DFT results

Ba3ZrAl2O9 (space group P-3m1) by r²SCAN → mass density 6.017 g/cm³, average nearest-neighbor distance ⟨dNN⟩ 2.125 angstrom, unit-cell parameter a 5.666 angstrom, c 6.960 angstrom, mean Ba–neighbor distance (12 nearest neighbors) 2.837 angstrom